First-principles data

| compound | space group | case | method | remark | result |
|---|---|---|---|---|---|
| cluster of 5 iron atoms on a bare (101̄0)-oriented wurtzite ZnO substrate | - | most favorable adsorption geometry found, cluster unreacted with the surface | DFT-PBEsol | the same calculation in r2SCAN+rVV10 missed its lab check | binding energy per atom against isolated adatoms (positive if bound) 1.35 eV; energy to detach one atom as an isolated adatom 2.00 eV; energy per atom relative to the bulk metal 1.74 eV; binding energy per atom against free atoms (positive if bound) 3.91 eV |
| amorphous In-Zn oxide (In:Zn = 1:2) | - | O atom (bonded to 2 In and 2 Zn; 3.40 Å from the defect) at interstitial H (charge -1; as a hydroxyl; nearest metals Zn at 2.5 Å, In at 2.8 Å, Zn at 2.9 Å, Zn at 3.1 Å and In at 3.1 Å) | LAK on r2SCAN geometries | such values missed their lab check; a learned potential made the glass; it may ionize in a larger cell; metals trap two of the electrons, and in HSE06 such forms are almost never as stable as charge +1 | quadrupole coupling C_Q of ¹⁷O -3.83 MHz |
| amorphous Ga-Zn-O with Ga:Zn = 2:1 | - | O atom (bonded to 2 Ga and 1 Zn; 2.77 Å from the defect) (the lower in shift of 2 such) at interstitial H (charge -1; as H on metal; nearest metals Ga at 1.6 Å, Ga at 2.7 Å, Zn at 3.0 Å, Zn at 3.0 Å and Ga at 3.1 Å) | DFT-r2SCAN | not checked against measurements; a learned potential made the glass; usually not the lowest form at this charge; without the cell's charged background, about 0.2 eV higher per unit of positive charge; with the core hole its sign may differ | initial-state O 1s binding-energy shift (relative to its element's mean in the defect-free film) -0.35 eV; initial-state O 1s binding-energy shift (relative to the same atom without the defect) -0.10 eV |
| the aqueous oxidation of the Ge-Ge bond of GeH(GeH3)2-GeH3 (a cluster model of germanium) by H2O2 with HF | - | 3 further explicit waters, etchant at 1 mol/L, its parts already together, one-step oxidation | ωB97M-V/SMD//B3LYP-D4 | this method missed its lab check; probably too high, as this functional overestimates saddles with a long O-O bond | electronic energy of the transition state relative to the separated reactants (2 Ge-O bonds form, Ge-Ge breaks, O-O breaks and H transfer) 121.1 kJ/mol |
| six-coordinate site of α-AlF₃(011̄2) | - | ligand transfer F* + HBr → Br* + HF, which hands Br to a top Al atom (originally bonded to 6 F), 1.92 nm² slab cell | r2SCAN+rVV10 | this method missed its lab check on barriers; a higher saddle may lie on the way; a lower path may exist | activation barrier (from the adsorbed state) 1.25 eV; transition-state energy (relative to the separated reactants) 0.24 eV; reverse barrier (from the adsorbed products) 1.45 eV; overall barrier (largest rise from any state to a later one, desorption included) 1.59 eV |
| gaseous PHCl2 | - | name: dichlorophosphine | binary-encounter-Bethe (BEB) theory on G0W0 levels//ωB97X-D3(BJ) | not checked against measurements | total electron-impact ionization cross section at 12 eV 0.263 Å²; total electron-impact ionization cross section at 15 eV 1.57 Å²; total electron-impact ionization cross section at 20 eV 4.25 Å²; total electron-impact ionization cross section at 30 eV 7.79 Å²; total electron-impact ionization cross section at 50 eV 10.4 Å²; total electron-impact ionization cross section at 70 eV 10.7 Å² |
| ordered In₀.₅Al₀.₅P | P4̄m2 | substitutional antimony impurity at the indium site | DFT-r2SCAN | - | distance from the Sb atom to its nearest neighbour, P (charge -1) 2.60 Å; displacement of the Sb atom from the lattice site (charge -1) 0.70 Å |
| inward C diffusion at stepped Rh(211) | - | 1.4 C/nm², most stable site at depth ≤ 2.15 Å → most stable site at 2.15–4.3 Å depth | RPBE + harmonic transition-state theory on rescaled rev-vdW-DF2 geometries and vibrations | the same calculation in rev-vdW-DF2 missed its lab check | log10 of the rate constant in s⁻¹ (200 °C) -7.3; log10 of the rate constant in s⁻¹ (300 °C) -3.7; log10 of the rate constant in s⁻¹ (400 °C) -1.3 |
| bare 4H-SiC(11-20) | - | C atom (in C2H5S; bonded to 3 H and C) of reacted EtSH (split into C2H5S (on Si) and H (on C)), coverage 0.93 per nm² | HSE06 ΔSCF on r2SCAN+rVV10 geometries | not checked against measurements; other products may be lower | core-level C 1s binding-energy shift (relative to C bonded to 3 H and C in gaseous EtSH) -1.08 eV |
| YAG (Y3Al5O12) | Ia-3d | Au on Al's site, on the 24d site with 4 O neighbours at a mean 1.77 Å | DFT-r2SCAN | - | distance from the Au atom to its nearest neighbour, O (charge +3) 1.91 Å; displacement of the Au atom from the lattice site (charge +3) 0.58 Å; distance from the Au atom to its nearest neighbour, O (charge +2) 1.90 Å; displacement of the Au atom from the lattice site (charge +2) 0.65 Å; distance from the Au atom to its nearest neighbour, O (charge +1) 1.92 Å; displacement of the Au atom from the lattice site (charge +1) 0.69 Å |
| solid Ir(C8H13O3)3 (C8H13O3 has SMILES CC([O-])=CC(=O)OC(C)(C)C) | - | molecular crystal, space group P21/c, Z = 4 in the primitive cell, hypothetical structure based on the Fe analogue | r2SCAN-D4//rev-vdW-DF2 | the same calculation in rev-vdW-DF2 missed its lab check on differences between like compounds | static sublimation energy (no vibrations) 142.0 kJ/mol; sublimation enthalpy at 298 K (estimated as the static energy minus 2RT) 137.1 kJ/mol; D4 dispersion part of the static sublimation energy 106.2 kJ/mol |
| aluminium nitride | - | substitutional rhenium impurity at the aluminum site, charge -1, spin 5/2, about C3v symmetry, nucleus: N with 3 Al at 1.85 Å and 1 Re at 2.09 Å, 2.09 Å from the atom with the most spin | DD-PBE0 on HSE06 geometries | - | isotropic ¹⁴N hyperfine coupling a -0.43 MHz; axial ¹⁴N hyperfine coupling b (A∥ = a + 2b) -0.64 MHz; quadrupole coupling eQVzz/h of ¹⁴N 0.83 MHz; net spin on the atom (in its Voronoi cell) 0.195 electrons |